First-principles data

## monoclinic Mg2Cd4Zn2PTe7 [Cm, #8], close dopant pair
DFT-PBEsol results
remark: doubtful: the reference from which the result counts may be unsound
energy change ΔE on forming the pair from isolated defects: -0.177 eV

## CoRh7Al8 [Fd-3m], far pair
optB88-vdW results
remark: doubtful: it includes the strain energy of another functional's geometry
energy change ΔE on forming the pair from isolated defects: 0.037 eV